{"compound": "V3MoP6O24", "space_group": "No. 1", "method": "r²SCAN+U", "hole effective mass m_h* at 7° to the [110] axis [m₀]": 6.0, "hole effective mass m_h* at 9° to the [1−1−1] axis [m₀]": 14, "hole effective mass at 18° from the normal to the ab plane [m₀]": 20}
{"compound": "Cs3MnBr5", "space_group": "I4/mcm", "method": "r²SCAN+U+rVV10", "in-plane (ab) hole effective mass [m₀]": 4.3, "hole eff. mass (c direction) [m₀]": 6.3}
{"compound": "VMg3I8", "space_group": "No. 166", "method": "r²SCAN+U+rVV10", "in-plane (ab) hole effective mass [m₀]": 9.9, "hole eff. mass (c direction) [m₀]": 14}
{"compound": "Sn2RbCl5", "space_group": "No. 140", "method": "r²SCAN+rVV10", "in-plane (ab) hole effective mass [m₀]": 1.7, "hole eff. mass (c direction) [m₀]": 2.2}